Calculated properties

| crystal | symmetry | system | method | remark | result |
|---|---|---|---|---|---|
| Y$_2$Fe$_3$Al | R$\bar{3}$m, #166 | neutral $\mathrm{Fe_{Al}}$ center, 24-atom cell | HSE06 | doubtful | net spin moment of the cell 30.08 μB |
| Na$_2$NiPbO$_4$ | P2/m, #10 | $\mathrm{F_{O}}$ center (next to 3 Na, 2 Ni and 1 Pb), 25% F | LDA+U | - | calculated widest gap near the Fermi level 0.398 eV; calculated gap between filled and empty levels 0.020 eV |
| ScHf$_2$Pt$_9$ | P4/mmm, #123 | $\mathrm{W_{Hf}}$ center, 1 in 8 | PET-OMAD-S (machine-learned potential) | - | substitution energy 3.7 eV |
| D022 VAl3 | I4/mmm | (100) surface, 5.6 Å film | r2SCAN | - | net moment 0.2 μB per atom |
| Sr2CuO2ClI | I4mm | neutral Cu-on-Sr antisite (site 2 of 2), 35-atom cell, from the pure elements | MACE-MPA-0 (machine-learned potential) | - | defect formation energy 6.1 eV |
| YNb2B6 | P6/mmm | - | HSE06 | - | calculated band gap 0.0 eV |
| Rb$_2$Na$_2$ThO$_4$ | C2/m, #12 | neutral $\mathrm{H_{i}}$ center, 27-atom cell, from the pure elements | mBEEF | doubtful: it includes the strain energy of another functional's geometry | defect formation energy 1.1 eV |
| CN | - | (010) film, about 11 Å thick, with Ge for the outermost C | WC | - | density of states within about 0.2 eV of the Fermi level 0.186 states/eV per atom |